Calculated properties

At the LDA level, Cu5Pd3Sn3 [Cm] (remark: doubtful: it includes the strain energy of another functional's geometry) shows an energy of formation of -0.2 eV/atom.

At the optB88-vdW level, a (001)-oriented surface of NbSi [P2₁3, #198] (5.0 Å film) (remark: doubtful: it includes the strain energy of another functional's geometry) shows a surface energy of 2.0 J/m2.

At the HSE06 level, TaTl₂RbSe₄ [I-42m, #121] shows a calculated band gap of 3.0 eV.

According to PBEsol, Ni_V in VLiRb₂F₆ [Fm-3m, #225] (1 in 4) (remark: doubtful) has a spin polarisation near the Fermi level of 100 %.

At the r2SCAN level, a (001)-oriented surface of Al₂CuTi₃ [P2/m, #10] (6.8 Å film) shows a density of states within about 0.2 eV of the Fermi level of 1.120 states/eV per atom.

According to PET-OMat-S (machine-learned potential), a (010)-oriented surface of NiSi [Pmmn, #59] (9.8 Å film) has a surface energy of 1.7 J/m2.

According to PET-OMAD-S (machine-learned potential), ScSbTe [Pnma, #62] has a bulk modulus of 67 GPa.

According to LDA, Cu substituting for Cd (site 2 of 6) in Cd8S7Se [Pmm2] (1 in 16) (remark: doubtful: the moment doesn't fit the electron count, so bands are partly filled on this k-mesh) has a calculated widest gap near the Fermi level of 0.470 eV and a calculated gap between filled and empty levels of 0.000 eV.

At the HSE12s level, ordered Ta₀.₂₅Nb₀.₇₅Se₂ [P-3m1, #164] (remark: doubtful: it includes the strain energy of another functional's geometry) shows an energy of mixing from TaSe2 and NbSe2 in the P-3m1 structure of -1.742 meV/atom.

At the r2SCAN level, Sc_Nb in Mo₃Nb₂Hf [P4/mmm, #123] (1 in 8) shows a density of states within about 0.4 eV of the Fermi level of 1.097 states/eV per atom.

At the r2SCAN level, Ru substituting for Fe (6-fold site) in Fe3O4 [I41/amd] (1 in 12) shows a lattice constant a of 5.981 Å, a lattice constant c of 8.448 Å, a mean distance from the doped site to its 6 nearest neighbours of 2.065 Å and a change in volume per atom of 0.147 %.

According to PBEsol+DMFT, La2Cu2O5 [C2/m] (remark: doubtful: the run may have ended in a false, metastable or unconverged electronic or spin state) has a largest lasting moment of a d shell in the paramagnet of 0.440 μB, a largest instantaneous moment of a d shell of 0.846 μB and a mass enhancement of the quasiparticles of 3.736.

According to r2SCAN+D3(BJ)-ATM+SOC, a (010)-oriented surface of Al₂GaPdRh₂Hf₃ [Amm2, #38] (6.2 Å film) (remark: doubtful: it includes the strain energy of another functional's geometry) has a surface energy of 2.6 J/m2.

According to r2SCAN+rVV10+SOC, a (001)-oriented surface of CdNaAs [Pnma, #62] (4.0 Å film) (remark: doubtful: it includes the strain energy of another functional's geometry) has a surface energy of 0.5 J/m2.

At the HSE06 level, ZnBeSi₂P₄ [I-4, #82] shows a calculated widest gap near the Fermi level of 1.990 eV and a calculated gap between filled and empty levels of 1.990 eV.

According to PBEsol, Pt_Ru in CoRuVSi₃ [R3m, #160] (1 in 4) has a density of states within about 0.4 eV of the Fermi level of 0.644 states/eV per atom.

According to PET-OMAD-S (machine-learned potential), a (010)-oriented surface of Ga₄PdPtSc₂ [Amm2, #38] (6.3 Å film) has a surface energy of 1.5 J/m2.

According to r2SCAN, the (0001) surface of Sn [P63/mmc] (3.8 Å film, hydrogen-capped) has a distance between the film's outermost nuclei other than H of 0.838 Å and a shortest distance between two atoms other than H of 2.804 Å.

At the SevenNet-l3i5 (machine-learned potential) level, a (100)-oriented surface of VLiF₄ [Cmmm, #65] (9.6 Å film) shows a surface energy of 1.6 J/m2.

At the r2SCAN level, a (010)-oriented surface of ZnCu₂SiO₄ [C2/m, #12] (7.0 Å film) shows a calculated smallest direct gap of 1.257 eV.

According to r2SCAN, Pd_Co (4-fold site) in Co₅B₂P [Fmmm, #69] (1 in 20) has a density of states within about 0.4 eV of the Fermi level of 0.558 states/eV per atom, a spin polarisation near the Fermi level of -37.62 %, a net spin moment of the cell of 21.16 μB and a largest spin moment on one atom of 1.337 μB.

At the r2SCANh level, Na2ThP2 [P-3m1] shows a calculated widest gap near the Fermi level of 2.188 eV and a calculated gap between filled and empty levels of 2.188 eV.

At the PBEsol level, Ni₄Cu₂Pt [P-1, #2] shows a density of states within about 0.4 eV of the Fermi level of 1.360 states/eV per atom, a spin polarisation near the Fermi level of -39.92 %, a largest spin moment on one atom of 0.499 μB and an energy of mixing from PtNi6 and PtCu6 in the R-3 structure of 28.40 meV/atom.

According to PET-OMat-S+D3(BJ) (machine-learned potential), ordered RuAl₁.₅Ga₀.₅ [C2, #5] has an energy of formation of -0.6 eV/atom.

At the r2SCAN level, YLiS₂ [I4₁/amd, #141] shows an energy of formation of -2.2 eV/atom.

At the r2SCAN+rVV10 level, ReLi₂Br₆ [P-31m, #162] (remark: not the ground state; doubtful) shows a hole mass (harmonic mean over directions) of 1.442 m_e.

According to PBEsol, Si substituting for Nb in beta-Nb2C [P-31m] (1 in 18) has a substitution energy of 2.5 eV.

At the PBEsol+DMFT level, Al₄PtNiCo₁₀ [Imm2, #44] shows a largest lasting moment of a d shell in the paramagnet of 0.592 μB, a largest instantaneous moment of a d shell of 1.524 μB and a mass enhancement of the quasiparticles of 1.896.

According to r2SCAN, a (001)-oriented surface of Al₂Nb₃C [P4₁32, #213] (8.8 Å film) has a surface energy of 2.8 J/m2.

At the HSE06 level, a (010)-oriented surface of SnPb₃S₄ [P2₁/m, #11] (4.1 Å film) shows a surface energy of 0.1 J/m2.

According to r2SCAN-L, Bi_Sn in SnGaBaH [P3m1, #156] (1 in 9) (remark: doubtful: it includes the strain energy of another functional's geometry) has a substitution energy of 0.2 eV.

At the HSE06 level, the (110) surface of PtIn5 [I4/mcm] (7.0 Å film) (remark: doubtful: it includes the strain energy of another functional's geometry) shows a surface energy of 0.6 J/m2.